DFT results

| formula | space group | functional | result |
|---|---|---|---|
| Hf5Ga2Sb | #140 | r²SCAN | field gradient Vzz (Ga) -4.70 ×10²¹ V/m²; field gradient's asymmetry (Ga) 0.89; quadrupole coupling size (Ga) 19.4 MHz; highest NQR line (Ga) 10.9 MHz; field gradient Vzz (Sb) 3.40 ×10²¹ V/m²; field gradient's asymmetry (Sb) 0.00 |
| LiAg2F4 | #70 | r²SCAN | field gradient Vzz (F) 8.18 ×10²¹ V/m²; field gradient's asymmetry (F) 0.49 |